When tetragonal niobium tetratelluride [P4/mcc] is calculated with r²SCAN+rVV10, the heat of formation is -0.37 eV per atom.

When interstitial H (H_i) in cubic caesium potassium antimonide [Fm-3m] is calculated with HSE06 hybrid DFT, the trap level E_t − E_v (1+/1−) is 1.29 eV and the trap depth E_c − E_t (1+/1−) is 0.48 eV.

We ran r²SCAN+U on Mg4NiO5 [C2/m] and found that its heat of formation is -2.69 eV per atom.

We ran r²SCAN with HSE06 band edges on a Ge interstitial (Ge_i) in cubic Na8GeAs4 [Fd-3m] and found that its trap level E_t − E_v (2+/1+) is 0.62 eV, its trap depth E_c − E_t (2+/1+) is 0.08 eV, its trap level E_t − E_v (1+/0) is 0.63 eV and its donor ionization energy (1+/0) is 0.08 eV.

We ran r²SCAN+U on a random solid solution of VxMn1−xO2 (x = 0.25) [Pnma] and found that its mean nearest-neighbour V–O distance is 1.92 Å and its mean nearest-neighbour Mn–O distance is 1.90 Å.

We ran r²SCAN+rVV10 on the (0001) trigonal CrTlTe2 surface [P-3m1] (terminated by half a layer of Tl, with Te beneath) and found that its change in distance of the outermost Tl atoms from the slab midplane on relaxation is -0.36 Å.

We ran HSE06 hybrid DFT on the (0001) surface of Ba2CaSi2O6 [R-3m] (ending in Si over Ba, from the bulk band edges) and found that its IP is 5.81 eV.

We ran r²SCAN with HSE06 band edges on N on O's site in BaCu2O2 [I41/amd] and found that its unpaired-electron count n_unp at a net charge of 0 is 1 and its unpaired-electron count n_unp at a net charge of -1 is 0.00.

We ran r2SCAN meta-GGA on the (01-12) surface of Mn2TiV3(PO4)6 [R3] (ending in half a plane of Mn over 2 O) and found that its WF is 6.23 eV.

We ran r2SCAN meta-GGA on the (0001) trigonal TaRuSrO6 surface [P312] (terminated by half a layer of Sr, with 3 O beneath) and found that its change in distance of the outermost Sr atoms from the slab midplane on relaxation is -0.49 Å.

We ran r²SCAN+rVV10 on a self-trapped hole in K2Mg2AsP [P4mm] (remark: no self-trapped carrier was found) and found that its energy gain of the trapped state over the delocalized state is 0.00 eV.

We ran r²SCAN+rVV10 on the (0 1 0) orthorhombic potassium monophosphide surface [P2_12_12_1] (K-terminated, with P and K beneath) and found that its specific surface energy is 0.37 J m⁻².

We ran r²SCAN with HSE06 band edges on a Co atom occupying a Ta lattice site (Co_Ta) in monoclinic VTaO5 [P2_1/c] (4e (0.06, 0.25, 0.36), under optimal growth conditions for forming this defect) and found that its E_form at the VBM (q = +3) is 0.14 eV, its E_form at the VBM (q = +2) is 2.08 eV, its E_form at the VBM (q = +1) is 2.99 eV, its E_form at the VBM (q = 0) is 3.95 eV, its E_form at the VBM (q = -1) is 4.89 eV and its E_form at the VBM (q = -2) is 6.32 eV.

We ran r2SCAN meta-GGA on the (0001) trigonal In2Au3 surface [P-3m1] (In-terminated, with Au beneath) and found that its WF is 4.28 eV.

When the (10-10) hexagonal ZnCaGe surface [P6_3/mmc] (terminated by half a layer of Ca, with ZnGe beneath) is calculated with r2SCAN meta-GGA, the WF is 2.03 eV.

When interstitial Sc in Sc2GeSe4 [Fd-3m] is calculated with r²SCAN+rVV10 with HSE06 band edges, the unpaired-electron count n_unp at a net charge of +3 is 0.00, the unpaired-electron count n_unp at a net charge of +2 is 1, the unpaired-electron count n_unp at a net charge of +1 is 0.00 and the unpaired-electron count n_unp at a net charge of 0 is 1.

We ran r²SCAN with HSE06 band edges on an Al atom occupying a Si lattice site (AlSi) in monoclinic YBaKSi2O7 [P2_1/c] (4e (0.33, 0.73, 0.38), under optimal growth conditions for forming this defect) and found that its formation energy with the Fermi level at midgap is -0.06 eV.

We ran r²SCAN+rVV10 on the (0 0 1) orthorhombic CdTlBr3 surface [Pnma] (Br-terminated, with Tl beneath) and found that its change in distance of the outermost Br atoms from the slab midplane on relaxation is -0.03 Å.

We ran r2SCAN meta-GGA on the (0001) surface of BaZr(BO3)2 [R-3c] (ending in half a plane of Ba over BO3) and found that its specific surface energy is 0.68 J m⁻².

We ran r2SCAN meta-GGA on the (10-11) rhombohedral Zn7Nb6 surface [R-3m] (terminated by half a layer of Nb, with 2 Zn beneath) and found that its WF is 4.42 eV.

When a La atom occupying a Sr lattice site (LaSr) in monoclinic Ti3Sr2O8 [C2/m] (under the most favorable growth conditions for the defect) is calculated with r²SCAN with HSE06 band edges (remark: further charges may be stable), the formation energy with the Fermi level at midgap is -1.45 eV.

We ran r²SCAN with HSE06 band edges on a vacant Si site (VSi) in tetragonal tribarium silicate [I4/mcm] (remark: further charges may be stable) and found that its emission linewidth at 300 K for electron capture by the -3 charge state is 0.56 eV.

When an O interstitial (O_i) in rhombohedral ErKO2 [R-3m] is calculated with r²SCAN with HSE06 band edges, the unpaired-electron count n_unp at a net charge of +2 is 2, the unpaired-electron count n_unp at a net charge of +1 is 1, the unpaired-electron count n_unp at a net charge of 0 is 0.00, the unpaired-electron count n_unp at a net charge of -1 is 1 and the unpaired-electron count n_unp at a net charge of -2 is 0.00.

We ran r²SCAN with HSE06 band edges on Ag on Ti's site in Ag2Ti4O9 [C2/m] (site 4i at 0.3 0 0.61) (remark: further charges may be stable) and found that its trap level E_t − E_v (2−/3−) is 1.12 eV and its trap depth E_c − E_t (2−/3−) is 2.05 eV.

We ran r²SCAN with HSE06 band edges on interstitial H in Zr2WO4(PO4)2 [Pbcn] (in the growth that favours it most) and found that its E_form at the VBM (q = +1) is -2.23 eV, its E_form at the VBM (q = 0) is 1.67 eV and its E_form at the VBM (q = -1) is 5.92 eV.

We ran HSE06 hybrid DFT on the (100) surface of B2SeS2 [I41md] (ending in B (out of BS) over S (out of BS) and B2Se2S2, from the bulk band edges) and found that its IP is 6.46 eV.

When a Sm atom occupying a Cd lattice site (SmCd) in chalcopyrite cadmium tin diphosphide (under the most favorable growth conditions for the defect) is calculated with r²SCAN+rVV10 with HSE06 band edges (remark: further charges may be stable), the formation energy with the Fermi level at midgap is 1.61 eV.

We ran HSE06 hybrid DFT on a Be atom occupying an Al lattice site neighboring interstitial H (Be_Al–H_i) in zinc blende aluminium arsenide (remark: shallow levels aren't counted) and found that its highest stable q is 0 e.

We ran r2SCAN meta-GGA on the (102) surface of AgCuAl2S4 [I-42m] (ending in S over AgCuAl2S2) and found that its calculated surface band gap is 1.82 eV.

When an As-on-B antisite defect neighboring a Be atom occupying a B lattice site (AsB–BeB) in cubic boron monoarsenide [F-43m] is calculated with HSE06 hybrid DFT, the spin magnetic moment in the +1 charge state is 0 μ_B, the spin magnetic moment in the 0 charge state is 1 μ_B and the spin magnetic moment in the -1 charge state is 0 μ_B.

When the (1 0 1) tetragonal calcium titanium trioxide perovskite surface (terminated by half a layer of CaO, with O beneath) is calculated with r2SCAN meta-GGA, the change in distance of the outermost Ca atoms from the slab midplane on relaxation is -0.09 Å and the change in distance of the outermost O atoms from the slab midplane on relaxation is -0.28 Å.

We ran r2SCAN meta-GGA on a hafnium–oxygen divacancy (VHf–VO) in polar orthorhombic hafnium(IV) oxide [Pca2_1] (remark: v_Hf–v_O(-4) may not be converged) and found that its trap level E_t − E_v (3−/4−) is 4.69 eV.